Computed values

Q: What does rev-vdW-DF2 give for the reaction RuCl4* + Si* → RuCl3* + SiCl* on Ru/Si-terminated CsCl-type RuSi(110) precovered with 14.4 Si per nm² (0.97 nm² cell) (remark: this method missed its lab check on clean surfaces' barriers; the surface itself rearranges; the layer rearranges into a higher form than its reference, and a lower one may exist; an adsorbed state may be short-lived; only an estimate, as no saddle converged)?
A: The reverse activation barrier from the separately adsorbed products is 4.60 eV.